Within r2SCAN with half a core hole, an O atom (neighbours Ga at 1.88 Å (which has 5 O), In at 2.01 Å (5 O), In at 2.09 Å (6 O)) in a-InGaZnO4 (cooling rate 270 K/ps) (defect-free melt-quenched model 8, after rearrangement to a lower-energy configuration, 1 eV broadening, energies calibrated against the measured peak of ZnO) (remark: such values missed their lab check; a learned potential made the glass) is found to have a peak energy of the O K-edge absorption (5th of 5 peaks) of 544.9 eV.
the reaction Ta(CH3)3(NH2)Cl2* → Ta(CH3)2(NH2)Cl2* + CH3* on N-terminated ε-TaN(10-11) was studied in optB88-vdW//rev-vdW-DF2 (remark: the same calculation in rev-vdW-DF2 missed its lab check; a bond is so stretched that an adsorbate may be little more than its pieces; a pose with a barely broken bond is lower; no saddle was found on the path; further bonds break past the saddle), where its energy of the proposed path's top above the adsorbed reactant equals 0.00 eV.
An O atom (bonded to 3 In and 1 Zn; 3.79 Å from the defect) at interstitial H (charge +1; as a hydroxyl; nearest metals Zn at 2.4 Å, Zn at 2.4 Å, In at 2.5 Å, In at 2.6 Å and Ga at 2.7 Å) in amorphous In-Ga-Zn-O (In:Ga:Zn = 2:1:2) was studied in HSE06 on r2SCAN geometries (remark: such values missed their lab check; a learned potential made the glass), where its quadrupole coupling C_Q of ¹⁷O equals 2.57 MHz.
Within LAK on r2SCAN geometries, an In atom (neighbours O at 2.13, 2.14, 2.15 and 2.21 Å; nearest metal Zn at 3.13 Å; 2.16 Å from the defect) with the most spin in its sphere at an O vacancy with one H 3.1 Å away (charge 0; as H on metal; the missing O was bonded to 2 In and 2 Ga; the metals nearest to the vacant site are Zn at 2.2 Å, In at 2.2 Å, In at 2.3 Å, In at 2.5 Å and Ga at 3.6 Å) in amorphous In-Ga-Zn-O (In:Ga:Zn = 3:2:1) (remark: not checked against measurements; a learned potential made the glass; it may ionize in a larger cell; the isotropic part lacks core polarization; this form is never the stable one in HSE06) is found to have an isotropic ¹¹⁵In hyperfine coupling of 3416 MHz, a principal ¹¹⁵In hyperfine value (smallest in size) of 3351 MHz, a principal ¹¹⁵In hyperfine value (middle in size) of 3356 MHz and a principal ¹¹⁵In hyperfine value (largest in size) of 3543 MHz.
The band of the antisymmetric C-H stretch of CH3 bonded to N (2 modes per cell) at the reacting site after the step NMe2* → MeN=CH2* + H* (earlier: NMe2 is adsorbed alone) on clean Mo(110) (A_cell = 1.1 nm²) was studied in GGA-PBEsol (remark: such values missed their lab check in r2SCAN+rVV10; the product may have lower forms), where its harmonic wavenumber (intensity-weighted mean) equals 2999 cm-1.
Within LAK on r2SCAN geometries, a Ga atom (bonded to 4 O at 1.83 to 1.87 Å) (the lower in coupling of 2 such) in amorphous In-Ga-Zn oxide (In:Ga:Zn = 1:3:6) (defect-free, quenched sample 7) (remark: such values missed their lab check; a learned potential made the glass) is found to have a quadrupole coupling C_Q of ⁷¹Ga of -7.2 MHz.
One impact of a neutral 5 eV F atom on amorphous SiO2 with fluorine, reconstructed (incident at 90° to the surface plane, undeflected path 0.56 Å from F and 0.92 Å from Si, respectively 1.4 and 2.3 Å beneath the highest host atom, depth positive below that atom, target temperature 0 K) was studied in r2SCAN molecular dynamics (remark: one trajectory, not a mean; a learned potential made the glass), where its gain in potential energy (at 88.6 fs) equals 1.98 eV, its gain in potential energy (at 112.6 fs) equals 2.60 eV, its gain in potential energy (at 154.5 fs) equals 2.02 eV and its gain in potential energy (at 196.5 fs) equals 1.94 eV.
Within r²SCAN, an O atom (bonded to 4 In; 2.77 Å from the defect) at an O vacancy holding one H (charge +1; as H on metal; the missing O was bonded to 3 In and 1 Ga; nearest metals In at 2.0 Å, In at 2.1 Å, Ga at 2.1 Å, In at 2.7 Å and Ga at 3.7 Å) in amorphous ternary oxide containing indium and gallium in a mole ratio of 3 to 1 (remark: such values missed their lab check; a learned potential made the glass) is found to have a quadrupole coupling C_Q of ¹⁷O of -2.74 MHz and a field-gradient asymmetry η of 0.37.
gaseous MgI (name: magnesium monoiodide) was studied in binary-encounter-Bethe (BEB) theory on G0W0 levels//ωB97X-D3(BJ) (remark: this method missed its lab check), where its peak total electron-impact ionization cross section equals 9.85 Å².
Within harmonic transition-state theory on r2SCAN+rVV10//rev-vdW-DF2, the reaction cyclo[CH(SiI2)CHCHCHCH]* → (Cp)* + SiI2* on Ni/Si-terminated NiSi(010) (axes b < a < c) (remark: the same calculation in rev-vdW-DF2 missed its lab check on barriers; the barrier may be far too high, as the path may not begin at the reactant's lowest pose) is found to have a log10 of the backward rate constant in s⁻¹ (300 °C, per site at unit coverages) of 0.1.
Within HSE, magnesium on the aluminum site complexed with nitrogen on the oxygen site (MgAl–NO) in α-aluminum(III) oxide (R-3c, rhombohedral) (charge -1, spin 1/2, about C1 symmetry, nucleus: N with 3 Al at 1.86 to 1.96 Å and 1 Mg at 2.18 Å, part of the defect and with the most spin) is found to have a net p spin on the atom (in its PAW sphere) of 0.536 electrons.
Within RPBE-D3//r2SCAN+rVV10, C2H6 adsorbed on fluorinated bixbyite In2O3(111), with 3.4 bridging F per nm² (coverage 0.56 per nm², intact) (remark: not checked against measurements) is found to have an adsorption energy (negative if bound) of -0.32 eV.
Within r2SCAN+rVV10//rev-vdW-DF2, atomic Cl adsorbed on Ru/Si-terminated CsCl-type RuSi(110) precovered with 3.1 PF3 per nm² (lateral cell area: 0.97 nm²) (remark: the same calculation in rev-vdW-DF2 missed its lab check on clean surfaces) is found to have an adsorption energy (negative if bound) of -3.12 eV and a change in adsorption energy from the clean surface (positive if weaker) of -0.05 eV.
gaseous Al(iBu)2 (name: diisobutylaluminium) was studied in binary-encounter-Bethe (BEB) theory on G0W0 levels//ωB97X-D3(BJ) (remark: not checked against measurements), where its electron energy at the peak of the ionization cross section equals 68 eV.
Within RPBE ΔSCF on r2SCAN+rVV10 geometries, an O atom (in C11H10Co2O5; bonded to C, and to Ti of the surface; O-C 1.19 Å, O-surface Ti 2.28 Å; one of 3 alike) of the adsorbed product of the step CCTBA → CO* + C11H10Co2O5* (CCTBA dissociates at its Co-C bond) on pristine TiN (100) facet (adsorption density 0.86 nm⁻²) (remark: not checked against measurements; the product may have lower forms) is found to have a core-level O 1s binding-energy shift (relative to O bonded to C in gaseous CCTBA, after adding the adsorbate-free surface's work function) of -3.86 eV.
Within r²SCAN, gold dialuminide (AuAl2) (Fm-3m, cubic) (fluorite, sheared on the (111) plane in the [11-2] direction, all other stresses relaxed to zero) (remark: past the first instability in r2SCAN) is found to have a true shear stress (at 21% shear strain) of 9.66 GPa, a true shear stress (at 24.5% shear strain) of 9.91 GPa, a true shear stress (at 28% shear strain) of 9.71 GPa and a true shear stress (at 31.5% shear strain) of 8.41 GPa.
Within HSE06//r2SCAN+rVV10, the reaction OH(surface) + HCl(g) → Cl(surface) + H2O(g) on OH/H-terminated Ge(100)-(2×1), one OH and one H per dimer with the OH all on one side of the row, with 3.1 OH per nm² replaced by Cl (A = 1.28 nm² per surface cell) (remark: r2SCAN+rVV10 missed its lab check on metals) is found to have a mean reaction energy (from zero up to this coverage) of -0.62 eV and a mean reaction energy (from 2.3 per nm² up to this coverage) of -0.64 eV.
magnesium-doped Hf0.75Zr0.25O2 in the polar Pca2_1 phase, Mg on 6.25% of cation sites with compensating V_O on 3.12% of O sites (0 GPa, Hf23Zr7Mg2O62 quasirandom supercell, single configuration) was studied in r2SCAN+rVV10, where its effective coordination number of Mg equals 5.2, its mean bond length of Mg equals 2.078 Å, its effective coordination number of Hf equals 6.7, its mean bond length of Hf equals 2.129 Å, its effective coordination number of Zr equals 6.4 and its mean bond length of Zr equals 2.127 Å.
Within GGA-PBEsol, hafnium atoms randomly occupying iridium lattice sites in iridium (Ir) (Fm-3m, cubic) (N_defects/N_sites = 12.0/100) is found to have a root-mean-square displacement of the atoms from their lattice sites of 0.07 Å and a largest principal strain against the perfect crystal at equal volume (in any cell, uncertain by up to 2 points) of 0.1 %.
A boron-on-nitrogen antisite defect complexed with magnesium on the boron site (BN–MgB) in h-boron nitride (in the 0 charge state with spin 1/2, roughly C1 point symmetry, at the measured lattice) was studied in r2SCAN on HSE06 geometries, where its net spin on all the B atoms equals 0.69 electrons, its net spin on all the Mg atoms equals 0.07 electrons and its net spin on all the N atoms equals 0.23 electrons.
N on O's site in amorphous In-Ga-Zn oxide (In:Ga:Zn = 1:4:1) (at an O site originally bonded to Ga at 1.85 Å, Ga at 1.91 Å, Ga at 2.01 Å, Fermi level at the conduction band minimum, against ½N2 and ½O2) was studied in HISS (remark: a learned potential made the glass; not checked against measurements, and a related check on crystals missed; one site in one model; includes a lasting rearrangement of the glass), where its formation energy (charge -1) equals 2.89 eV.
Within HSE06 + transition-state theory with a kT/h prefactor, a Si dangling bond (backed by two Si and one O) near the interface of SiO2 on Si(001) (model 3) (0.7 Å into the Si from interface 2, total charge 0, reaction: Si-H + H′2 → Si-H′ + HH′) (remark: one path at one site in one model; this method missed its lab check) is found to have a log10 of the zero-point-corrected forward rate per second (at 125 °C) of -4.4 and a log10 of the zero-point-corrected forward rate per second (at 400 °C) of 2.9.
the gas-phase ion-pair formation e⁻ + TeCl(NEt2) → Te(NEt2)⁺ + Cl⁻ + e⁻ was studied in B2GP-PLYP-D3(BJ)//ωB97X-D3(BJ) (remark: not checked against measurements; a ground state's spin is unsure), where its thermochemical threshold energy at 0 K equals 6.39 eV.
perovskite CaTiO3 with 4 K at Ca sites and 4 Ta at Ti sites among 8 formula units (one quasirandom arrangement, vanishing stress tensor, sp. gr. P1, pseudocubic directions labeled so that a ≤ b ≤ c) was studied in GGA-PBEsol (remark: not checked against measurements; its symmetry isn't settled), where its lattice constant a equals 3.903 Å, its lattice constant b equals 3.912 Å, its lattice constant c equals 3.915 Å and its volume per formula unit equals 59.77 Å³.